Calculated properties

Crystal, Symmetry, Case, Method, Remark, Result
Y7Ni2TeSe, Imm2, -, AM05, doubtful: it includes the strain energy of another functional's geometry, energy of mixing from Y7Ni2Te2 and Y7Ni2Se2 in the Imm2 structure 0.960 meV/atom
GaAgMg2S4, I-42m, "(100) face, thickness t = 11.4 Å", TASK, -, ionization potential 6.61 eV
Al4Co5Fe, P4/mmm, "(110) face, thickness t = 4.0 Å", DFT-PBEsol, -, surface energy 2.48 J/m²
AgCu4Al3, P3m1, "(11-20) surface, 6.8 Å film", vdW-DF2, -, work function 4.33 eV